[ωB97M-V//ωB97X-D3(BJ)] gas-phase ligand-exchange reaction WOF4 + SiH2I2 → WOF3I + SiH2FI: ratio of the Eckart tunneling-corrected to the uncorrected rate constant for the highest TS at 100 °C = 1, ratio of the Eckart tunneling-corrected to the uncorrected rate constant for the highest TS at 200 °C = 1, ratio of the Eckart tunneling-corrected to the uncorrected rate constant for the highest TS at 300 °C = 1, ratio of the Eckart tunneling-corrected to the uncorrected rate constant for the highest TS at 400 °C = 1
[ωB97M-V//ωB97X-D3(BJ)] gas-phase reaction SiBr4 + (CH3)3CNH2 → SiBr3NHC(CH3)3 + HBr: ratio of the Eckart tunneling-corrected to the uncorrected rate constant for the highest TS at 100 °C = 1, ratio of the Eckart tunneling-corrected to the uncorrected rate constant for the highest TS at 200 °C = 1, ratio of the Eckart tunneling-corrected to the uncorrected rate constant for the highest TS at 300 °C = 1, ratio of the Eckart tunneling-corrected to the uncorrected rate constant for the highest TS at 400 °C = 1
[ωB97M-V//ωB97X-D3(BJ)] the gas-phase protolysis Al(C2H5)2(NH2) + NH3 → Al(C2H5)(NH2)2 + C2H6: ratio of the Eckart tunneling-corrected to the uncorrected rate constant for the highest TS at 100 °C = 4.9, ratio of the Eckart tunneling-corrected to the uncorrected rate constant for the highest TS at 200 °C = 2.6, ratio of the Eckart tunneling-corrected to the uncorrected rate constant for the highest TS at 300 °C = 1.9, ratio of the Eckart tunneling-corrected to the uncorrected rate constant for the highest TS at 400 °C = 1.6
[ωB97M-V//ωB97X-D3(BJ)] protonolysis reaction MoBr4 + (CH3)3CNH2 → Mo((CH3)3CNH)Br3 + HBr in the gas phase: ratio of the Eckart tunneling-corrected to the uncorrected rate constant for the highest TS at 100 °C = 1.1, ratio of the Eckart tunneling-corrected to the uncorrected rate constant for the highest TS at 200 °C = 1.1, ratio of the Eckart tunneling-corrected to the uncorrected rate constant for the highest TS at 300 °C = 1.1, ratio of the Eckart tunneling-corrected to the uncorrected rate constant for the highest TS at 400 °C = 1
[ωB97M-V//ωB97X-D3(BJ)] gas-phase reaction SiH3CH3 + H2 → SiH4 + CH4: ratio of the Eckart tunneling-corrected to the uncorrected rate constant for the highest TS at 100 °C = 23, ratio of the Eckart tunneling-corrected to the uncorrected rate constant for the highest TS at 200 °C = 4.1, ratio of the Eckart tunneling-corrected to the uncorrected rate constant for the highest TS at 300 °C = 2.4, ratio of the Eckart tunneling-corrected to the uncorrected rate constant for the highest TS at 400 °C = 1.8
[ωB97M-V//ωB97X-D3(BJ)] the gas-phase protolysis MoBr4 + HCl → MoBr3Cl + HBr: ratio of the Eckart tunneling-corrected to the uncorrected rate constant for the highest TS at 100 °C = 1, ratio of the Eckart tunneling-corrected to the uncorrected rate constant for the highest TS at 200 °C = 1, ratio of the Eckart tunneling-corrected to the uncorrected rate constant for the highest TS at 300 °C = 1, ratio of the Eckart tunneling-corrected to the uncorrected rate constant for the highest TS at 400 °C = 1